Calculated properties

Crystal, Symmetry, Case, Method, Remark, Result
columbium (Nb), "Fm-3m, cubic", -, DFT-PBE, -, density of states N(E) averaged over approximately E_F ± 0.2 eV 1.534 states/eV per atom; mean Fermi speed 5.070 10⁵ m/s
PbMg, "Pmma, orthorhombic", -1.5% (001) biaxial strain, revPBE, doubtful, density of states N(E) averaged over approximately E_F ± 0.2 eV 0.397 states/eV per atom
NbTi3N4, "P4/mmm, tetragonal", -, WC, -, density of states N(E) averaged over approximately E_F ± 0.2 eV 0.426 states/eV per atom
ordered TiSi0.5Ge1.5, "C2, monoclinic", -0.5% [001] uniaxial strain, DFT-PBEsol, -, density of states N(E) averaged over approximately E_F ± 0.2 eV 0.363 states/eV per atom
Ni2FeMn, "Pmmm, orthorhombic", shear strain of +1.2% between the [010] and [001] directions, DFT-PBEsol, not the ground state, density of states N(E) averaged over approximately E_F ± 0.2 eV 1.258 states/eV per atom; mean Fermi speed 2.233 10⁵ m/s; spin polarization ratio near the Fermi energy 39.05 %; largest local spin magnetic moment μ_spin 2.279 μB; elastic strain energy 0.713 meV atom⁻¹; shear stress component 1.795 GPa
niobium(IV) selenide (NbSe2), -, 2D slab, WC, -, density of states N(E) averaged over approximately E_F ± 0.2 eV 0.697 states/eV per atom
NiPtFeCo, "Pmmm, orthorhombic", -, DFT (LDA), -, density of states N(E) averaged over approximately E_F ± 0.2 eV 0.813 states/eV per atom; mean Fermi speed 3.294 10⁵ m/s; spin polarization ratio near the Fermi energy -23.20 %; largest local spin magnetic moment μ_spin 2.671 μB
Re2TaTi, "Pmmm, orthorhombic", -1% (010) biaxial strain, DFT-r2SCAN, -, density of states N(E) averaged over approximately E_F ± 0.2 eV 0.451 states/eV per atom; mean Fermi speed 6.448 10⁵ m/s